First-principles data

Compound	Space group	Method	Result	measured
tetragonal BaMnAsH	P4/nmm, tetragonal	r2SCAN	heat of formation -0.9 eV/atom	-
orthorhombic K2CrCl4 (potassium chromium chloride)	Cmce, orthorhombic	PBE	average volume per atom 28 Å^3/atom	-
tetragonal CeCd2F8 (cerium cadmium fluoride)	I-42m, tetragonal	r2SCAN	volumetric mass density 5.36 g cm⁻³; signed distance to the hull of all other phases (positive above) 18 meV/atom; cohesive energy Ec 4.35 eV/atom	-
rhombohedral Nb3V3Sn2 intermetallic	R32, rhombohedral	PBE	shear modulus μ 23 GPa; modulus of elasticity 65 GPa	-
hexagonal La2Mn2I (lanthanum manganese iodide)	P63/mmc, hexagonal	r2SCAN	average volume per atom 29 Å^3/atom	-
NaOH	Pnma	r2SCAN	volumetric mass density 2.27 g cm⁻³; cohesive energy Ec 3.50 eV/atom	NaOH (Cmcm): density = 2.03 g/cm³, cohesive energy = 999.75 kJ/mol, or 3.4539 eV per atom (enthalpy of atomisation at 298.15 K)
orthorhombic CoMoO(PO4)	Imma, orthorhombic	a test of r²SCAN+U's magnetic order (no splitting calculated)	HSE06-calculated average altermagnetic (AM) splitting of opposite-spin bands 0.000 eV	-
orthorhombic Li2MnOS	I212121, orthorhombic	r2SCAN	heat of formation -1.7 eV/atom	-